Task: estimate the DFT (r2SCAN) result for a (11-20) slab of μ-Nb6Fe7 (space group R-3m, no. 166) (slab: large).
Answer: adsorption energy of COOH by r2SCAN -2.43 eV, adsorption energy of HCOO by r2SCAN -3.67 eV and adsorption energy of COOH less that of HCOO by r2SCAN 1.243 eV